| compound | symmetry | case | method | remark | result |
|---|---|---|---|---|---|
| pristine CoSi2(111) terminated by a complete Si–Co–Si triple layer | - | C atom (bonded to 3 F, and to Si of the surface) of intact adsorbed CF3, surface concentration Γ = 0.91 nm⁻² | r2SCAN on r2SCAN+rVV10 geometries | at best metastable, as a reacted form is lower | ground-state QTAIM charge of C 1.30 e; QTAIM charge of C in the presence of the core hole, including the hole's charge 0.71 e; change in adsorbate Bader electron population from the ground state to the core-hole state (overestimates electron transfer) 0.42 |
| bare amorphous InGaZnO4 substrate | - | C atom (bonded to 2 H, O and C) of intact adsorbed EtOH, surface concentration Γ = 0.86 nm⁻² | r2SCAN on r2SCAN+rVV10 geometries | one small patch, and a learned potential made the glass | ground-state QTAIM charge of C 0.47 e; QTAIM charge of C in the presence of the core hole, including the hole's charge -0.60 e; change in adsorbate Bader electron population from the ground state to the core-hole state (overestimates electron transfer) 0.14 |
| β-Si3N4(0001) with 6.0 NH2 and 6.0 NH per nm² | - | C atom (in C2H5Zn; bonded to 2 H, C and Zn) of the adsorbed product of the step N-H* + ZnEt2 → N-ZnEt* + C2H6, coverage 0.67 per nm² | r2SCAN on r2SCAN+rVV10 geometries | the product may have lower forms | ground-state QTAIM charge of C -0.25 e; QTAIM charge of C in the presence of the core hole, including the hole's charge -1.12 e; change in adsorbate Bader electron population from the ground state to the core-hole state (overestimates electron transfer) 0.20 |
| adsorbate-free Rh (111) facet | - | C atom (in C4H10AlO; bonded to 3 H and Al) of reacted AlMe2(OiPr) (split into C4H10AlO (on Rh) and CH3 (on Rh)), surface concentration Γ = 1.01 nm⁻² | r2SCAN on r2SCAN+rVV10 geometries | other products may be lower | ground-state QTAIM charge of C -0.71 e; QTAIM charge of C in the presence of the core hole, including the hole's charge -1.36 e; change in adsorbate Bader electron population from the ground state to the core-hole state (overestimates electron transfer) 0.56 |
| adsorbate-free W (110) facet | - | C atom (bonded to H, 2 C and Ru; C-C 1.41 to 1.43 Å, C-Ru 2.32 Å; one of 2 alike) of intact adsorbed Ru(EtCp)2, surface concentration Γ = 0.88 nm⁻² | r2SCAN on r2SCAN+rVV10 geometries | partly dissociated, with a bond stretched by over 18% | ground-state QTAIM charge of C -0.18 e; QTAIM charge of C in the presence of the core hole, including the hole's charge -1.25 e; change in adsorbate Bader electron population from the ground state to the core-hole state (overestimates electron transfer) 0.88; initial-state C 1s CLS range over like atoms (max − min) 0.11 eV |
| CH3-functionalized a-SiO2 with 4.1 Si-CH3 sites per nm² | - | C atom (in C2H4; bonded to 2 H and C, and to C of the surface) of reacted C2H4 (turned into C3H7 (with CH3 from the slab, on Si)), surface concentration Γ = 0.69 nm⁻² | r2SCAN on r2SCAN+rVV10 geometries | one small patch, and a learned potential made the glass; other products may be lower | ground-state QTAIM charge of C 0.09 e; QTAIM charge of C in the presence of the core hole, including the hole's charge -1.05 e; change in adsorbate Bader electron population from the ground state to the core-hole state (overestimates electron transfer) 0.65 |
| OH-terminated m-HfO2(-111) (terminal OH: 2.3 nm⁻², bridging OH: 2.3 nm⁻²) | - | C atom (in C9H24HfN3O3; bonded to 3 H and N; one of 3 alike) of the adsorbed product of the step O-Hf(NEtMe)3* + O3 → O-Hf(NEtMe)2(NMeCHMe-OOOH)* (earlier: Hf(NEtMe)4 binds at O-H and loses NEtMe as HNEtMe), surface concentration Γ = 0.76 nm⁻² | r2SCAN on r2SCAN+rVV10 geometries | the product may have lower forms | ground-state QTAIM charge of C 0.36 e; QTAIM charge of C in the presence of the core hole, including the hole's charge -0.74 e; change in adsorbate Bader electron population from the ground state to the core-hole state (overestimates electron transfer) 0.18; initial-state C 1s CLS range over like atoms (max − min) 0.22 eV |
| Ru(0001), with a quarter layer of O in hcp hollows (2×2) | - | C atom (bonded to 2 O and C) of intact adsorbed tBuCOOH, coverage 0.99 per nm² | r2SCAN on r2SCAN+rVV10 geometries | - | ground-state QTAIM charge of C 1.56 e; QTAIM charge of C in the presence of the core hole, including the hole's charge 0.38 e; change in adsorbate Bader electron population from the ground state to the core-hole state (overestimates electron transfer) 0.85 |
| O-covered Mo(110) (0.50 ML, threefold sites, 2×1) | - | C atom (in C2F3O2; bonded to 2 O and C) of reacted CF3COOH (split into C2F3O2 (on Mo) and H (on Mo)), surface concentration Γ = 0.89 nm⁻² | r2SCAN on r2SCAN+rVV10 geometries | other products may be lower | ground-state QTAIM charge of C 1.69 e; QTAIM charge of C in the presence of the core hole, including the hole's charge 0.48 e; change in adsorbate Bader electron population from the ground state to the core-hole state (overestimates electron transfer) 0.88 |
| an extra C atom in amorphous WSi2 | - | in one cell, at the most stable site, with nearby atoms Si 1.96, W 2.07, W 2.09, W 2.11, W 2.11 Å away | DFT-r2SCAN | a learned potential made the glass | Bader charge on C -1.69 e; estimated partial volume per C atom 5.4 Å³; Δr_max over all host atoms (found for Si) 0.33 Å |
| bare RuAl(110) | - | C atom (bonded to 2 H and C, and to Ru of the surface) of intact adsorbed GaEt3, coverage 1.00 per nm² | r2SCAN on r2SCAN+rVV10 geometries | partly dissociated, with a bond stretched by over 18%; at best metastable, as a reacted form is lower | ground-state QTAIM charge of C -0.26 e; QTAIM charge of C in the presence of the core hole, including the hole's charge -1.09 e; change in adsorbate Bader electron population from the ground state to the core-hole state (overestimates electron transfer) 0.68 |
| hydroxylated monoclinic ZrO2(-111), with 4.5 bridging OH per nm² | - | C atom (bonded to 3 H and C; one of 2 alike) of intact adsorbed iPrOH, coverage 0.75 per nm² | r2SCAN on r2SCAN+rVV10 geometries | a bond of the surface opens | ground-state QTAIM charge of C 0.15 e; QTAIM charge of C in the presence of the core hole, including the hole's charge -1.08 e; change in adsorbate Bader electron population from the ground state to the core-hole state (overestimates electron transfer) 0.11 |
| gaseous isopropoxodimethylgallium (GaMe2(OiPr)) | - | C atom (bonded to 3 H and C; one of 2 alike), free molecule | r2SCAN on r2SCAN+rVV10 geometries | - | ground-state QTAIM charge of C 0.07 e; QTAIM charge of C in the presence of the core hole, including the hole's charge -1.11 e; initial-state C 1s CLS range over like atoms (max − min) 0.16 eV |
| TiN(111) covered by 2/3 ML O + 1/3 ML OH, both on the N sites that continue the bulk lattice | - | C atom (bonded to 3 H and Ga; one of 3 alike) of intact adsorbed GaMe3, surface concentration Γ = 1.08 nm⁻² | r2SCAN on r2SCAN+rVV10 geometries | an idealized termination; the hole is probably overscreened in this small cell | QTAIM charge of C in the presence of the core hole, including the hole's charge -1.22 e; change in adsorbate Bader electron population from the ground state to the core-hole state (overestimates electron transfer) 0.22 |
| pristine p(2×2)-reconstructed Si(100) with buckled dimers | - | C atom (in CHO2; bonded to H and 2 O) of reacted HCOOH (split into CHO2 (on Si) and H (on Si)), surface concentration Γ = 0.85 nm⁻² | r2SCAN on r2SCAN+rVV10 geometries | other products may be lower | ground-state QTAIM charge of C 1.63 e |
| amorphous Al2O3 with 7.2 OH groups/nm² | - | C atom (bonded to 3 H and N; one of 2 alike) of intact adsorbed HNMe2, surface concentration Γ = 0.90 nm⁻² | r2SCAN on r2SCAN+rVV10 geometries | one small patch, and a learned potential made the glass; the surface is metastable, as it has a lower form | ground-state QTAIM charge of C 0.24 e; QTAIM charge of C in the presence of the core hole, including the hole's charge -0.80 e; change in adsorbate Bader electron population from the ground state to the core-hole state (overestimates electron transfer) 0.09; initial-state C 1s CLS range over like atoms (max − min) 0.06 eV |
| amorphous HfO2 between TiN(001) electrodes with 5.2 more O per nm² | - | added C atom (bonded to 1 N at 1.37 Å and 5 Ti at 2.08 to 2.24 Å; in the electrode's outer plane) at C on O's site (in the electrode's outer plane) in a stack | DFT-r2SCAN | one small model of the interface; the stack has a lower, rebuilt form; includes a wider rearrangement of the stack; atoms move off their sites | ground-state QTAIM charge of C -0.82 e |
| adsorbate-free Ir (111) facet | - | C atom (in C6H18HfN3; bonded to 3 H and N; C-N 1.47 Å; one of 5 alike) of the adsorbed product of the step Hf(NMe2)4 → Hf(NMe2)3* + NMe2*, surface concentration Γ = 0.98 nm⁻² | r2SCAN on r2SCAN+rVV10 geometries | the product may have lower forms | ground-state QTAIM charge of C 0.27 e; QTAIM charge of C in the presence of the core hole, including the hole's charge -0.81 e; change in adsorbate Bader electron population from the ground state to the core-hole state (overestimates electron transfer) 0.59; initial-state C 1s CLS range over like atoms (max − min) 0.15 eV |
| diamond(100)-(2×1), with one H on each dimer atom | - | surface C atom (bonded to 4 C; 1.8 Å below the surface's top heavy atom; one of 8 alike) | r2SCAN on r2SCAN+rVV10 geometries | - | ground-state QTAIM charge of C -0.03 e; QTAIM charge of C in the presence of the core hole, including the hole's charge -1.04 e |
| gaseous butanethiol (BuSH) | - | C atom (bonded to 2 H, C and S), free molecule | r2SCAN on r2SCAN+rVV10 geometries | - | ground-state QTAIM charge of C -0.05 e; QTAIM charge of C in the presence of the core hole, including the hole's charge -1.08 e |
| bare Pnma-NiSi(010) (shortest cell edge along b) | - | C atom (bonded to H, N and C) of intact adsorbed pyridine, surface concentration Γ = 0.89 nm⁻² | r2SCAN on r2SCAN+rVV10 geometries | the thin slab distorts; the surface is metastable, as it has a lower form | ground-state QTAIM charge of C 0.42 e; QTAIM charge of C in the presence of the core hole, including the hole's charge -0.76 e; change in adsorbate Bader electron population from the ground state to the core-hole state (overestimates electron transfer) 0.91 |
| cubic gallium antimonide | F-43m, No. 216 | carbon on an antimony site at an antiphase domain boundary lying on (110), in the q = -1 charge state | r2SCAN (VASP) | - | QTAIM charge of C in the site adjacent to the fault plane -1.2 e; closest carbon–gallium contact at the position nearest the plane of the fault 2.073 Å; off-center displacement of C at the site closest to the fault plane 0.08 Å; Bader charge of C far from the fault -1.2 e; smallest carbon–gallium separation well away from the fault 2.070 Å; C off-site displacement (far from the fault plane) 0.03 Å |
| GaN(10-10) with coadsorbed NH2 and H, one on each first-layer Ga and N atom, respectively | - | C atom (in C6H6N; bonded to N and 2 C) of the adsorbed product of the step NH2* + aniline → NHPh* + NH3, surface concentration Γ = 1.01 nm⁻² | r2SCAN on r2SCAN+rVV10 geometries | the product may have lower forms | ground-state QTAIM charge of C 0.34 e; QTAIM charge of C in the presence of the core hole, including the hole's charge -0.83 e; change in adsorbate Bader electron population from the ground state to the core-hole state (overestimates electron transfer) 0.17 |
| clean NiAl(110) slab | - | C atom (bonded to O and Co, and to Ni of the surface; one of 2 alike) of intact adsorbed CoCp(CO)2, surface concentration Γ = 1.08 nm⁻² | r2SCAN on r2SCAN+rVV10 geometries | - | ground-state QTAIM charge of C 0.73 e; QTAIM charge of C in the presence of the core hole, including the hole's charge 0.04 e; change in adsorbate Bader electron population from the ground state to the core-hole state (overestimates electron transfer) 1.05 |
| clean AlN(10-10) slab | - | C atom (in CF; bonded to F, and to N and Al of the surface) of reacted CF2 (split into CF (on Al and N) and F (on Al)), surface concentration Γ = 1.08 nm⁻² | r2SCAN on r2SCAN+rVV10 geometries | other products may be lower | ground-state QTAIM charge of C 0.85 e |
| adsorbate-free Pt (111) facet | - | C atom (in C5MoO5; bonded to O and Mo; one of 2 alike) of the adsorbed product of the step Mo(CO)6 → Mo(CO)5* + CO*, surface concentration Γ = 0.94 nm⁻² | r2SCAN on r2SCAN+rVV10 geometries | the program warned about the relaxation's electronic state; the product may have lower forms | ground-state QTAIM charge of C 0.92 e; QTAIM charge of C in the presence of the core hole, including the hole's charge 0.29 e; change in adsorbate Bader electron population from the ground state to the core-hole state (overestimates electron transfer) 0.93; initial-state C 1s CLS range over like atoms (max − min) 0.31 eV |
| 4H-silicon carbide | - | F–P defect pair (FC–PSi), 4H polytype, charge 0, on the Si site with 4 C at 1.89 to 1.90 Å and the C site with 4 Si at 1.89 Å | DFT-r2SCAN | - | C Bader charge (one atom, 2.3 Å from the defect center) -2.43 e; Si Bader charge (one atom, 2.3 Å from the defect center) 2.25 e; q_Bader(Si) for one atom 2.5 Å from the defect center (lower of 2 distinct values at this distance) 1.90 e; net Bader charge of one silicon atom located 2.5 Å from the center of the defect, for the higher-valued of 2 kinds of site there 2.86 e; C Bader charge (one atom, 2.5 Å from the defect center) -2.46 e; C Bader charge (one atom, 2.8 Å from the defect center) -2.47 e |
| bare Co(0001) | - | C atom (in C6H6N; bonded to H and 2 C; one of 2 alike) of the adsorbed product of the step aniline → NHPh* + H* (aniline dissociates at a bond to H), coverage 1.19 per nm² | r2SCAN on r2SCAN+rVV10 geometries | the product may have lower forms | ground-state QTAIM charge of C -0.16 e; QTAIM charge of C in the presence of the core hole, including the hole's charge -1.24 e; change in adsorbate Bader electron population from the ground state to the core-hole state (overestimates electron transfer) 0.80 |
| gaseous tris(tert-butyl)aluminium (Al(tBu)3) | - | C atom (bonded to 3 C and Al; one of 3 alike), free molecule | r2SCAN on r2SCAN+rVV10 geometries | - | ground-state QTAIM charge of C -0.54 e; QTAIM charge of C in the presence of the core hole, including the hole's charge -1.24 e |
| additional C atom in a-Ta2N | - | in one cell, at the most stable site, with nearby atoms Ta 2.11, Ta 2.17, Ta 2.21, Ta 2.28, Ta 2.33, Ta 2.51 Å away | DFT-r2SCAN | a learned potential made the glass | Bader charge on C -1.86 e; estimated partial volume per C atom 5.7 Å³; Δr_max over all host atoms (found for N) 0.54 Å |
| gaseous ethylmethylamine (HNEtMe) | - | C atom (bonded to 3 H and N), free molecule | r2SCAN on r2SCAN+rVV10 geometries | - | ground-state QTAIM charge of C 0.40 e; QTAIM charge of C in the presence of the core hole, including the hole's charge -0.73 e |
| beta-Ga2O3 | C2/m | C on O's site next to F on O's site, charge -1, on the O site with 4 Ga at 1.87 to 2.07 Å and the O site with 3 Ga at 1.84 to 1.94 Å, atom: C with 4 Ga at 1.89 to 1.94 Å, part of the defect | DFT-r2SCAN | - | C Bader charge q (ground state) -1.50 e |